Simulation summary

crystal & space group & system & functional & remark & ΔE$_{sub}$ [eV] \\
\hline
monoclinic Al$_3$Ga$_2$In$_3$P$_8$ & Cm & Cd$_\text{In}$ (site 2 of 3), substituted fraction x = 1/6 & PET-OMat-S+D3(BJ) (machine-learned potential) & - & 0.83 \\
rhombohedral AlZn$_8$Sc$_3$ & R3m & Si$_\text{Al}$, substituted fraction x = 1/4 & r2SCAN meta-GGA & doubtful & 0.58 \\